Relaxed structures from a DFT study of these cases:
- C on O's site with added H near the interface of amorphous Al2O3 on amorphous InGaZn4O7
- C on O's site near the interface of amorphous Al2O3 on amorphous InGaZn4O7

They can include metastable forms and reference structures, such as a clean host or a free molecule. Learned potentials proposed many of the starting structures, and made any amorphous part.

A periodic cell (Al52CGa11HIn11O154Zn44, charge -1), relaxed in HSE06:
274
Lattice="11 0 0 0 11 0 0 0 25.5228" pbc="T T T"
Al 3.624 1.354 0.013
Zn 3.571 4.406 0.037
Zn 0.558 1.342 0.188
O 5.524 3.902 0.163
O 8.559 7.755 0.159
Al 10.691 4.59 0.33
Zn 2.221 6.996 0.38
Zn 10.512 7.913 0.438
Zn 5.084 8.633 0.356
Ga 6.644 0.497 0.499
O 7.005 9.73 0.556
In 7.569 5.818 0.663
O 3.2 8.851 0.762
Zn 8.615 2.288 1.423
O 2.985 5.62 1.417
O 5.997 7.199 1.403
O 3.956 1.86 1.673
O 10.425 1.548 1.813
O 6.862 1.357 2.102
O 7.764 3.972 2.058
O 10.863 4.477 2.111
O 0.862 7.602 2.09
In 7.736 8.445 2.093
In 5.71 3.194 2.26
Zn 4.45 6.527 2.374
O 8.627 6.574 2.534
Zn 1.354 5.701 2.573
Zn 2.362 8.914 2.613
Zn 10.735 10.881 2.792
O 9.524 9.357 2.903
O 1.677 10.697 2.928
Ga 3.039 0.958 3.026
Zn 0.319 2.784 3.143
O 4.853 4.873 3.293
Zn 10.469 7.698 3.544
In 8.918 4.82 3.64
O 3.777 7.913 3.614
O 6.93 9.575 3.604
O 4.38 0.017 3.829
O 2.166 2.451 3.762
Zn 6.273 0.648 3.853
O 5.536 2.553 4.346
O 1.953 5.455 4.436
Zn 5.288 8.909 4.449
Ga 8.607 10.005 4.55
In 3.421 3.844 4.633
O 10.176 3.362 4.671
O 10.235 0.146 4.757
Zn 5.728 5.704 4.825
O 0.876 8.345 4.869
O 9.964 6.257 4.99
Zn 2.577 7.317 5.07
O 7.652 0.421 5.328
O 7.558 5.026 5.279
Zn 0.876 10.259 5.342
O 6.287 7.355 5.569
Zn 4.214 0.428 5.723
In 0.371 4.806 5.713
O 8.898 8.575 5.663
Zn 9.387 1.555 5.906
Ga 8.058 6.856 5.906
O 4.627 4.625 6.076
O 2.363 0.185 6.17
In 6.41 3.207 6.2
O 5.102 9.741 6.183
O 1.789 3.555 6.619
In 10.66 7.865 6.606
O 3.21 7.74 6.836
Zn 6.618 10.836 6.905
O 5.326 1.455 6.984
Zn 1.509 1.632 7.013
O 8.151 2.441 7.145
Zn 5.292 8.179 7.288
O 0.533 6.114 7.412
O 0.638 9.483 7.393
Zn 2.691 9.572 7.462
O 10.676 1.462 7.552
O 8.757 6.956 7.694
Zn 4.689 5.165 7.944
O 6.23 4.05 8.203
Zn 2.293 6.77 8.21
O 6.761 9.669 8.432
Zn 9.71 2.854 8.533
Ga 1.942 3.799 8.481
Zn 4.231 1.169 8.571
O 5.58 6.789 8.568
Zn 10.998 10.829 8.625
O 2.522 2.082 8.825
Zn 7.012 2.403 8.848
Zn 7.262 5.615 8.942
O 3.781 10.3 8.875
O 3.079 5.099 9.021
Zn 10.241 5.704 8.989
In 8.278 8.5 9.16
O 8.78 4.455 9.332
O 0.39 3.976 9.413
O 9.498 10.094 9.683
O 2.291 7.765 9.798
O 5.7 1.363 9.906
O 8.622 2.018 10.069
Zn 5.741 10.251 10.098
O 1.149 10.932 10.208
O 10.447 7.11 10.289
O 7.522 7.07 10.418
Zn 5.402 7.159 10.509
In 2.857 9.598 10.679
Ga 8.604 0.356 10.823
In 2.116 1.649 10.936
Zn 3.604 5.021 11.039
Ga 8.468 3.634 11.127
Ga 1.106 7.232 11.07
O 4.784 8.93 11.186
O 3.675 3.08 11.342
O 6.664 3.785 11.331
Ga 5.403 2.439 11.378
Zn 0.44 4.385 11.399
Zn 10.783 9.894 11.361
O 7.222 10.382 11.387
O 9.617 4.898 11.847
Zn 8.964 6.938 11.75
O 3.408 0.289 11.856
O 1.221 8.794 12.035
O 0.729 2.626 12.145
O 1.675 5.76 12.07
C 4.899 6.047 12.1
O 9.838 0.372 12.166
O 9.445 8.636 12.668
Zn 6.488 5.253 12.837
O 8.508 2.578 12.922
H 4.114 6.016 12.857
Zn 4.857 7.914 12.954
O 5.627 1.616 13.121
Ga 10.227 1.913 13.109
Zn 7.808 9.61 13.055
Al 4.099 0.557 13.421
O 8.07 6.225 13.647
Zn 0.083 8.588 13.696
Zn 9.726 5.286 13.801
O 3.013 7.578 13.906
Al 2.032 6.099 14.016
Ga 7.146 2.342 14.131
Zn 1.578 2.739 14.144
Zn 4.356 3.307 14.091
O 6.435 8.403 14.133
O 3.209 1.722 14.285
O 2.746 4.458 14.266
O 0.267 6.694 14.284
O 10.628 3.778 14.422
O 6.27 3.993 14.408
O 4.264 10.019 14.356
O 0.213 1.274 14.457
O 7.25 10.725 14.624
O 1.274 9.664 14.861
Al 7.614 7.321 14.975
Al 2.892 8.948 14.961
Al 5.835 9.809 15.259
Al 0.399 0.024 15.586
O 7.85 1.905 15.821
O 9.045 7.853 15.889
Al 8.164 0.201 16.025
O 4.386 5.691 16.034
O 1.885 6.038 16.05
O 9.747 10.442 15.994
Al 10.807 3.811 16.138
Al 5.936 4.778 16.07
Al 0.253 6.725 16.094
O 4.6 3.256 16.189
Al 3 4.443 16.167
O 6.839 6.393 16.235
O 1.529 3.279 16.3
O 5.36 0.193 16.575
O 10.149 5.453 16.631
O 3.212 8.449 16.612
O 6.356 8.926 16.713
O 7.423 4.187 17.021
Al 9.759 8.979 16.99
O 0.933 0.562 17.091
Al 4.862 1.802 17.133
O 0.361 8.215 17.09
O 9.886 2.917 17.272
Al 3.507 6.504 17.397
Al 7.994 2.572 17.542
Al 1.644 2.023 17.557
Al 8.581 5.399 17.557
Al 6.429 7.47 17.786
Al 1.952 8.675 17.84
O 7.757 10.997 17.758
O 3.308 1.545 17.967
O 3.1 4.737 17.96
Al 6.094 10.254 17.986
O 6.193 2.351 18.228
O 5.025 6.591 18.442
O 7.786 6.615 18.581
O 2.431 7.214 18.636
O 9.516 9.445 18.691
O 2.229 10.048 18.865
O 1.118 2.951 18.96
O 8.818 1.907 19.091
Al 10.218 3.095 19.113
O 9.184 4.596 19.12
O 6.009 8.835 19.093
Al 8.956 0.147 19.247
O 5.101 0.14 19.337
Al 3.342 0.351 19.27
Al 2.528 4.199 19.505
Al 5.752 3.11 19.734
O 3.959 3.113 20.125
O 6.456 4.706 20.065
O 1.147 5.309 20.078
Al 5.196 5.946 20.07
Al 10.024 8.518 20.081
Al 8.184 5.644 20.156
O 0.748 8.422 20.181
O 10.691 0.264 20.282
Al 2.041 6.971 20.338
Al 1.194 10.158 20.441
O 9.342 7.014 20.475
O 3.582 5.583 20.644
Al 5.061 8.649 20.57
O 7.776 10.823 20.57
O 2.463 0.427 20.811
Al 6.122 0.35 20.862
O 10.534 3.043 20.954
O 3.335 8.336 20.984
O 5.921 2.073 21.157
O 5.865 7.16 21.193
Al 0.576 4.374 21.425
Al 10.755 1.442 21.675
O 9.535 9.201 21.659
O 5.316 9.992 21.661
Al 4.277 2.631 21.856
O 2.191 3.776 22.042
O 8.379 5.561 22.027
O 1.849 6.646 22.141
Al 9.037 7.305 22.195
Al 8.422 10.499 22.236
O 0.957 10.09 22.383
O 9.248 1.14 22.538
Al 3.29 5.338 22.507
Al 2.356 0.331 22.601
Al 2.995 8.066 22.748
O 3.971 1.154 22.784
O 4.721 4.083 22.823
O 1.076 1.636 22.93
O 6.851 0.327 22.998
O 10.79 4.826 22.962
O 7.641 7.944 23.003
Al 5.986 7.218 23.077
O 4.225 6.822 23.165
Al 8.96 4.595 23.341
O 10.447 7.499 23.272
O 7.562 3.387 23.398
Al 10.624 9.312 23.376
Al 5.078 10.563 23.381
O 3.275 9.841 23.475
Al 7.904 1.668 23.55
Al 0.831 6.364 23.654
Al 1.651 3.28 23.767
O 8.973 9.952 23.9
Al 6.049 4.224 24.001
O 2.28 5.099 24.083
O 5.761 8.865 24.079
O 6.552 5.882 24.206
O 1.947 7.871 24.213
Al 7.704 8.892 24.547
O 3.025 2.753 24.753
Al 2.123 9.574 24.987
O 5.052 0.409 25.074
O 0.401 3.171 25.093
O 9.079 4.744 25.12
O 0.304 9.533 25.085
O 8.01 1.481 25.271
O 2.176 0.336 25.427
O 0.343 6.159 25.416

A periodic cell (Al52CGa11HIn11O154Zn44, charge -1), relaxed in HSE06:
274
Lattice="11 0 0 0 11 0 0 0 25.5228" pbc="T T T"
Zn 3.571 4.399 0.037
Zn 0.565 1.331 0.17
O 5.528 3.897 0.156
O 8.565 7.736 0.151
Al 10.687 4.58 0.33
Zn 2.207 7.007 0.405
Zn 5.088 8.624 0.362
Ga 6.649 0.471 0.505
Zn 10.508 7.9 0.461
O 7.009 9.705 0.555
In 7.564 5.796 0.665
O 3.206 8.852 0.755
Zn 8.627 2.247 1.425
O 2.979 5.608 1.403
O 5.993 7.182 1.391
O 3.972 1.827 1.643
O 10.436 1.512 1.792
O 7.774 3.931 2.037
O 6.879 1.316 2.108
O 10.859 4.456 2.11
O 0.877 7.585 2.091
In 7.741 8.419 2.088
In 5.728 3.154 2.242
Zn 4.452 6.499 2.359
O 8.596 6.536 2.51
Zn 1.354 5.678 2.567
Zn 2.384 8.904 2.614
O 1.704 10.689 2.838
Zn 10.768 10.842 2.781
O 9.54 9.325 2.879
Ga 3.065 0.932 3.005
Zn 0.325 2.74 3.12
O 4.845 4.827 3.247
In 8.936 4.783 3.605
Zn 10.491 7.688 3.55
O 3.796 7.895 3.591
O 6.945 9.56 3.594
O 2.172 2.417 3.727
Zn 6.278 0.616 3.871
O 4.377 10.996 3.852
O 5.578 2.518 4.315
O 1.971 5.44 4.417
Zn 5.319 8.857 4.447
Ga 8.626 9.982 4.531
O 10.182 3.311 4.646
In 3.411 3.809 4.604
O 10.266 0.108 4.733
Zn 5.748 5.644 4.76
O 9.985 6.218 4.933
O 0.887 8.332 4.87
Zn 2.592 7.317 5.046
O 7.574 4.983 5.239
O 7.692 0.397 5.332
Zn 0.865 10.229 5.426
O 6.274 7.292 5.534
O 8.898 8.518 5.61
In 0.378 4.766 5.662
Zn 4.217 0.321 5.767
Zn 9.42 1.53 5.881
Ga 8.045 6.81 5.865
O 4.651 4.573 6.012
In 6.433 3.155 6.162
O 5.206 9.701 6.175
O 2.386 0.094 6.261
O 1.808 3.491 6.531
In 10.643 7.833 6.583
O 3.253 7.759 6.79
Zn 6.681 10.789 6.926
O 5.365 1.407 6.97
Zn 1.522 1.581 7.008
O 8.193 2.434 7.128
O 0.534 6.084 7.348
Zn 5.32 8.146 7.285
O 0.553 9.482 7.382
O 10.688 1.419 7.525
O 8.715 6.888 7.648
Zn 2.62 9.484 7.649
Zn 4.719 5.134 7.845
O 6.248 4.029 8.149
Zn 2.317 6.729 8.098
Ga 1.908 3.775 8.386
O 6.834 9.582 8.437
Zn 9.705 2.824 8.52
Zn 4.27 1.188 8.569
O 5.545 6.741 8.572
Zn 10.98 10.829 8.652
O 2.546 2.097 8.823
Zn 7.055 2.402 8.804
O 3.074 5.082 8.84
Zn 7.244 5.616 8.903
Zn 10.165 5.691 8.861
O 3.863 10.317 8.941
O 0.298 3.924 9.214
In 8.391 8.451 9.218
O 8.739 4.466 9.353
O 2.131 8.064 9.443
O 9.484 10.163 9.724
O 5.754 1.399 9.879
O 10.247 7.269 10.017
O 8.602 2.064 10.114
Zn 5.74 10.143 10.055
O 1.145 10.981 10.244
Zn 5.412 7.013 10.537
O 7.456 7.057 10.452
Ga 0.971 7.352 10.683
In 2.863 9.637 10.724
Ga 8.541 0.386 10.835
Zn 3.438 5.119 10.821
In 2.137 1.697 10.938
Ga 8.447 3.724 11.148
Zn 0.342 4.388 11.217
O 1.621 5.758 11.244
O 4.739 8.784 11.183
Ga 5.489 2.501 11.313
O 3.729 3.147 11.29
O 6.643 3.954 11.348
Zn 10.773 9.988 11.419
O 7.18 10.354 11.375
O 9.614 5.022 11.842
Zn 8.908 6.975 11.771
O 3.423 0.342 11.871
O 1.217 8.728 11.893
O 0.685 2.691 12.079
O 9.74 0.41 12.235
C 4.673 5.899 12.19
H 3.787 6.391 12.603
O 9.475 8.666 12.606
O 8.507 2.71 12.929
Zn 6.467 5.377 12.88
O 5.761 1.646 13.005
Zn 4.951 7.963 12.958
Ga 10.2 1.986 13.102
Zn 7.869 9.683 13.065
Zn 4.123 3.949 13.284
Al 4.176 0.822 13.376
Zn 0.184 8.497 13.599
O 8.047 6.297 13.673
Zn 9.842 5.437 13.801
O 3.332 2.176 14.014
Ga 7.104 2.459 14.118
Zn 1.541 2.877 14.098
O 3.244 7.797 14.063
O 6.417 8.469 14.128
O 0.236 1.365 14.429
O 10.64 3.842 14.44
O 6.231 4.078 14.395
O 2.681 4.632 14.438
O 0.172 6.786 14.401
O 4.287 10.315 14.351
O 7.261 10.748 14.629
O 1.251 9.79 14.67
Al 2.906 6.313 14.873
Al 2.91 9.291 14.942
Al 7.553 7.368 15.019
Al 5.814 9.899 15.26
Al 0.357 0.06 15.512
O 7.83 1.958 15.824
Al 8.134 0.251 16.032
O 4.237 5.718 16.017
O 8.919 7.874 16.035
O 9.721 10.492 15.97
Al 10.849 3.864 16.148
Al 5.958 4.753 16.05
Al 0.242 6.846 16.137
Al 3.155 4.127 16.235
O 6.642 6.43 16.178
O 1.56 3.243 16.335
O 4.742 3.295 16.349
O 1.932 6.354 16.338
O 5.421 0.247 16.605
O 3.186 8.918 16.591
O 10.245 5.501 16.72
O 6.288 8.932 16.696
O 0.965 0.524 17.022
O 7.494 4.259 16.994
Al 9.714 9.057 17.014
O 0.338 8.354 17.1
Al 4.947 1.808 17.245
O 9.924 2.969 17.283
Al 8.04 2.636 17.532
Al 1.629 1.965 17.592
Al 8.675 5.412 17.613
Al 3.399 6.316 17.596
Al 6.37 7.444 17.751
Al 1.968 8.799 17.805
O 7.762 10.959 17.766
O 3.327 1.55 17.983
O 3.072 4.613 18.011
Al 6.085 10.228 17.987
O 6.289 2.379 18.299
O 5.008 6.478 18.435
O 7.751 6.598 18.558
O 2.479 7.344 18.67
O 9.529 9.485 18.728
O 2.187 10.108 18.938
O 1.125 2.892 19.009
O 8.856 1.907 19.067
Al 10.239 3.096 19.139
O 5.936 8.794 19.073
O 9.197 4.601 19.165
O 5.119 0.16 19.345
Al 8.954 0.157 19.257
Al 3.349 0.373 19.321
Al 2.535 4.133 19.618
Al 5.811 3.104 19.8
O 6.482 4.705 20.119
O 1.149 5.326 20.056
Al 5.211 5.927 20.099
Al 10.029 8.543 20.101
O 4.003 3.064 20.165
Al 8.171 5.662 20.171
O 0.743 8.435 20.248
O 10.703 0.287 20.322
Al 2.014 7.02 20.351
O 9.312 7.045 20.463
Al 1.197 10.183 20.5
O 3.591 5.55 20.637
Al 5.043 8.638 20.582
O 7.79 10.822 20.582
Al 6.14 0.334 20.881
O 2.492 0.443 20.878
O 10.52 3.071 20.976
O 3.333 8.326 21.01
O 5.966 2.056 21.21
O 5.868 7.158 21.195
Al 0.549 4.424 21.425
Al 10.755 1.47 21.698
O 9.546 9.209 21.682
O 5.318 9.983 21.66
Al 4.323 2.592 21.895
O 2.168 3.796 21.996
O 8.394 5.574 22.03
O 1.849 6.631 22.141
Al 9.045 7.317 22.198
Al 8.437 10.502 22.256
O 0.961 10.106 22.434
Al 3.284 5.326 22.502
O 9.248 1.149 22.554
Al 2.359 0.337 22.666
O 3.994 1.139 22.838
O 4.72 4.07 22.826
Al 3.006 8.049 22.768
O 1.079 1.661 22.939
O 6.859 0.304 23.005
O 10.784 4.84 22.973
O 7.644 7.95 22.998
Al 5.993 7.212 23.084
O 4.232 6.798 23.163
Al 8.954 4.601 23.346
O 10.454 7.499 23.275
O 7.559 3.389 23.391
Al 10.629 9.31 23.405
Al 5.088 10.531 23.393
O 3.294 9.809 23.477
Al 7.893 1.669 23.552
Al 0.833 6.361 23.666
Al 1.646 3.289 23.759
O 8.982 9.951 23.921
Al 6.051 4.222 24.002
O 2.275 5.084 24.068
O 5.762 8.844 24.081
O 6.565 5.875 24.196
O 1.95 7.853 24.218
Al 7.714 8.88 24.552
O 3.03 2.758 24.739
Al 2.129 9.559 24.982
O 5.061 0.375 25.08
O 0.405 3.17 25.093
O 9.077 4.734 25.12
O 0.312 9.513 25.113
O 2.181 0.34 25.322
O 7.995 1.474 25.268
O 0.343 6.149 25.423
Al 3.637 1.346 25.497

A periodic cell (Al52CGa11HIn11O154Zn44, charge +6, net moment 1 μB), relaxed in HSE06:
274
Lattice="11 0 0 0 11 0 0 0 25.5228" pbc="T T T"
O 2.226 0.24 0.011
Zn 3.562 4.238 0.029
Zn 0.585 1.251 0.132
O 5.479 3.715 0.09
Zn 2.525 6.787 0.077
Al 10.729 4.532 0.286
O 8.645 7.779 0.293
Zn 10.624 7.854 0.419
Zn 5.159 8.684 0.429
Ga 6.688 0.475 0.465
In 7.648 5.888 0.661
O 3.238 8.725 0.746
O 7.062 9.714 0.653
Zn 8.669 2.286 1.314
O 3.04 5.555 1.381
O 6.095 7.258 1.513
O 3.97 1.82 1.641
O 10.46 1.515 1.809
O 7.802 3.984 1.961
O 6.92 1.351 2.07
In 5.768 3.169 2.125
O 10.861 4.439 2.096
O 0.798 7.624 2.157
Zn 4.467 6.564 2.302
In 7.774 8.499 2.254
Zn 1.347 5.75 2.409
Zn 2.335 8.847 2.516
O 8.7 6.614 2.689
Zn 10.642 10.892 2.812
Ga 3.055 0.93 2.955
O 1.668 10.652 3.046
Zn 0.394 2.761 3.091
O 4.962 4.884 3.143
O 9.503 9.371 3.246
In 9.011 4.734 3.5
Zn 10.455 7.654 3.551
O 3.822 7.933 3.611
Zn 6.302 0.663 3.777
O 2.204 2.395 3.779
O 6.999 9.685 3.865
O 4.37 10.975 3.859
O 5.443 2.515 4.213
O 1.96 5.46 4.332
In 3.498 3.895 4.38
Zn 5.179 9.123 4.374
Zn 5.883 5.73 4.596
O 10.278 3.409 4.68
O 10.321 0.259 4.869
O 0.972 8.426 4.938
Ga 8.727 10.097 4.883
Zn 2.622 7.265 5.015
Zn 1.131 10.386 5.014
O 9.95 6.41 5.134
O 7.62 4.81 5.166
O 7.577 0.546 5.451
O 6.599 7.283 5.471
Zn 4.138 0.515 5.686
In 0.458 4.856 5.673
Zn 9.718 1.785 5.939
O 4.656 4.738 5.866
Ga 8.21 6.472 5.907
In 6.314 3.198 6.001
O 5.062 9.72 6.349
O 2.381 0.036 6.368
O 9.097 9.038 6.428
In 10.905 7.955 6.635
O 1.728 3.524 6.67
O 3.346 7.521 6.802
O 5.147 1.565 6.907
O 8.087 2.343 6.87
Zn 5.343 7.856 6.867
Zn 6.46 0.057 7.018
Zn 1.727 1.63 7.147
O 0.566 6.098 7.417
Zn 3.191 9.473 7.408
O 10.855 1.338 7.685
Zn 4.561 5.323 7.696
O 8.648 6.707 7.692
O 1.198 8.967 8.006
O 5.966 3.937 8.068
Zn 2.21 7.036 8.335
Zn 4.574 2.48 8.512
Ga 1.844 3.953 8.454
O 5.563 6.817 8.483
In 8.353 8.765 8.467
Zn 0.29 10.601 8.496
Zn 7.431 2.825 8.724
O 7.182 10.511 8.682
Zn 10.094 5.626 8.8
O 2.665 2.317 8.944
O 3.034 5.226 8.915
Zn 7.174 5.853 8.936
Zn 10.298 2.42 9.15
O 4.32 9.532 9.294
O 0.291 4.057 9.446
O 8.465 4.501 9.424
O 9.651 10.059 9.555
O 5.765 1.899 9.964
Zn 5.559 8.08 10.004
O 8.669 2.028 10.091
O 10.546 7.036 10.093
O 7.511 7.629 10.063
Zn 5.462 10.939 10.129
O 1.343 0.082 10.218
Ga 8.271 0.194 10.252
O 2.652 7.413 10.281
In 2.755 9.553 10.67
Zn 3.121 5.365 10.899
In 2.308 1.829 11.082
Ga 1.008 7.225 11.12
Ga 8.286 3.857 11.222
Zn 8.959 7.124 11.216
Zn 10.827 10.216 11.161
O 6.934 10.559 11.316
Ga 5.39 2.925 11.427
O 3.668 3.566 11.382
O 3.807 0.229 11.491
Zn 0.154 4.43 11.503
O 6.529 4.358 11.544
O 0.405 2.539 11.804
O 9.388 5.216 11.89
O 1.018 8.886 11.893
O 5.122 8.212 12.034
O 9.457 0.166 12.076
O 1.493 5.729 12.145
O 9.106 8.466 12.748
Ga 10.007 1.751 12.811
O 8.421 2.741 12.843
Zn 7.897 10.078 12.859
Zn 6.437 5.699 13.05
C 5.516 7.506 12.969
O 5.537 1.9 13.124
Al 4.144 0.664 13.162
H 8.66 7.763 13.338
O 2.866 1.823 13.408
Zn 10.907 8.704 13.592
Zn 9.552 5.505 13.864
O 7.979 6.615 13.998
O 2.724 7.555 13.959
Ga 7.088 2.599 14.137
Zn 1.337 2.831 14.075
Zn 4.185 3.29 14.112
Al 1.696 6.053 14.063
O 0.036 6.893 14.248
O 5.596 8.039 14.211
O 4.091 10.276 14.236
O 10.88 1.465 14.349
O 10.784 4.137 14.342
O 2.727 4.533 14.313
O 6.219 4.242 14.377
O 1.088 9.918 14.512
O 7.09 10.326 14.585
Al 2.664 9.206 14.664
Zn 4.084 7.143 15.312
Al 5.518 9.787 15.293
Al 0.209 0.163 15.422
Al 7.5 7.485 15.48
O 7.699 1.772 15.687
Al 7.987 0.045 15.933
O 9.643 10.422 15.857
O 1.54 5.934 15.958
O 4.729 3.084 16.052
Al 10.752 3.862 16.079
Al 10.961 6.834 16.081
O 1.449 3.168 16.224
Al 2.648 4.52 16.2
Al 5.919 4.62 16.151
O 9.117 7.806 16.156
O 4.209 5.576 16.315
O 3.273 8.756 16.275
O 6.579 6.307 16.363
O 6.447 8.722 16.539
O 5.338 0.046 16.605
O 10.038 5.43 16.633
O 0.923 0.509 16.901
O 7.449 4.089 16.982
O 0.479 8.327 16.958
Al 9.878 9.106 17.042
Al 4.889 1.712 17.149
O 9.839 2.886 17.172
Al 1.633 1.917 17.524
Al 8.018 2.443 17.471
Al 8.626 5.217 17.679
Al 2.112 8.656 17.662
O 7.75 10.875 17.695
O 3.316 1.456 17.917
Al 6.433 7.293 17.946
O 2.95 4.407 18.032
Al 3.663 5.972 18.028
Al 6.125 10.183 18.034
O 6.222 2.276 18.197
O 2.569 7.191 18.528
O 7.839 6.482 18.632
O 5.201 6.254 18.694
O 9.57 9.412 18.726
O 2.285 9.978 18.777
O 8.843 1.795 19.01
O 1.084 2.762 18.962
O 5.892 8.687 18.989
Al 10.232 2.965 19.117
O 9.23 4.465 19.182
O 5.161 0.068 19.345
Al 9.01 0.07 19.299
Al 3.391 0.272 19.25
Al 2.478 3.935 19.703
Al 5.85 2.974 19.759
O 1.158 5.249 20.01
O 0.778 8.339 20.11
Al 10.051 8.418 20.098
O 4.034 2.966 20.155
O 6.582 4.531 20.199
Al 8.259 5.526 20.243
O 10.72 0.209 20.265
Al 2.008 6.933 20.294
Al 5.327 5.734 20.38
Al 1.222 10.079 20.388
O 9.412 6.901 20.52
O 3.611 5.472 20.615
Al 5.057 8.524 20.583
O 7.794 10.695 20.551
O 2.498 0.328 20.765
Al 6.165 0.235 20.935
O 3.332 8.232 20.931
O 10.533 2.993 20.956
O 6.028 1.968 21.184
O 5.933 7.106 21.277
Al 0.5 4.399 21.394
Al 10.779 1.387 21.664
O 9.551 9.11 21.661
O 5.332 9.859 21.662
Al 4.415 2.516 21.883
O 2.133 3.751 21.933
O 8.37 5.523 22.084
O 1.837 6.569 22.101
Al 9.047 7.258 22.238
Al 8.457 10.416 22.243
O 1.002 9.983 22.332
O 9.256 1.072 22.491
Al 3.269 5.276 22.485
Al 2.395 0.237 22.551
Al 2.979 8.021 22.702
O 4.028 1.045 22.757
O 4.751 4.041 22.775
O 1.117 1.542 22.898
O 6.867 0.241 22.958
O 10.785 4.791 22.969
O 7.68 7.866 23.12
O 4.216 6.781 23.156
Al 5.998 7.201 23.181
O 10.452 7.451 23.318
O 7.576 3.344 23.402
Al 8.971 4.537 23.365
Al 10.669 9.262 23.381
Al 5.102 10.466 23.391
Al 7.913 1.616 23.493
O 3.294 9.775 23.472
Al 0.814 6.309 23.633
Al 1.641 3.187 23.697
O 9.019 9.912 23.909
Al 6.065 4.175 24
O 2.305 5.017 24.05
O 5.799 8.832 24.144
O 1.937 7.828 24.161
O 6.505 5.841 24.311
Al 7.785 8.863 24.624
O 3.014 2.639 24.67
Al 2.161 9.507 24.99
O 5.086 0.328 25.078
O 0.405 3.093 25.056
O 9.11 4.744 25.128
O 0.349 9.511 25.083
O 8.05 1.425 25.218
O 0.446 6.092 25.44
Al 3.654 1.281 25.499
